According to DFT (PBEsol), Al$_7$As$_3$NP$_3$ (space group R3m) has a lowest Γ-point phonon frequency excluding acoustic modes (imaginary reported as negative) of 42.49 cm-1.
According to rVV10, Br$_2$Cl$_6$I$_3$Sb (space group P$\bar{1}$) (at 4.5 GPa) has a lowest Γ-point phonon frequency excluding acoustic modes (imaginary reported as negative) of 56.31 cm-1.
At the r2SCAN meta-GGA level, AlNi (space group P2$_1$3) shows a density of states N(E) averaged over approximately E$_F$ ± 0.2 eV of 0.331 states/eV per atom.
At the r2SCAN meta-GGA level, tetragonal O$_3$RuSr (space group I4/mcm) (+0.5% biaxial strain in the (110) plane) shows a magnetic moment per atom of 0.40 μ_B/atom. In the lab, unstrained O3RuSr (orthorhombic) shows a saturation moment per atom of 0.28 μB (low temperature).